Computed values

At the WC level, monoclinic ZrCu3NaTeSeS2 (Cm) (remark: doubtful: it includes the strain energy of another functional's geometry) shows an energy of mixing from NaCu3ZrSe2S2 and NaCu3ZrTe2S2 in the Cmm2 structure of -10.20 meV/atom.